First-principles data

compound, method, shortest Sr-Cl bond length (center to ligand) [Å], longest strontium-chlorine distance from centre to ligand [Å], intrinsic atomic orbital charge on the central Sr [e], net atomic charge of the central strontium atom by Bader partitioning [e], through-space distance between the two central atoms [Å]
gaseous [SrCl2]2, PBE0-D3(BJ), 2.607, 2.913, 1.77, 1.63, 3.583